First-principles data

When Cd impurity in WC (No. 187) (chemical-potential range limited by precipitation of the pure elements or by vacancies forming spontaneously, without other compounds as competing phases) is calculated with RPBE on r2SCAN geometries (remark: the same calculation in r2SCAN missed its lab check; this route is in doubt), the equilibrium activation energy of diffusion by C vacancies, from its most stable site (W-rich) is 8.95 eV and the equilibrium activation energy of diffusion by C vacancies, from its most stable site (C-rich) is 10.17 eV.
When Cd impurity in TaC (No. 225) (chemical-potential range limited by precipitation of the pure elements or by vacancies forming spontaneously, without other compounds as competing phases) is calculated with RPBE on r2SCAN geometries (remark: the same calculation in r2SCAN missed its lab check), the equilibrium activation energy of diffusion by C vacancies, from its most stable site (Ta-rich) is 5.50 eV and the equilibrium activation energy of diffusion by C vacancies, from its most stable site (C-rich) is 6.75 eV.
We ran RPBE on r2SCAN geometries on Bi impurity in ZrC (No. 225) (chemical-potential range limited by precipitation of the pure elements or by vacancies forming spontaneously, without other compounds as competing phases) (remark: the same calculation in r2SCAN missed its lab check) and found that its equilibrium activation energy of diffusion by C vacancies, from its most stable site (Zr-rich) is 3.08 eV and its equilibrium activation energy of diffusion by C vacancies, from its most stable site (C-rich) is 4.95 eV.
We ran RPBE on r2SCAN geometries on Mn impurity in HfC (No. 225) (chemical-potential range limited by precipitation of the pure elements or by vacancies forming spontaneously, without other compounds as competing phases) (remark: the same calculation in r2SCAN missed its lab check) and found that its equilibrium activation energy of diffusion by C vacancies, from its most stable site (Hf-rich) is 4.47 eV and its equilibrium activation energy of diffusion by C vacancies, from its most stable site (C-rich) is 7.83 eV.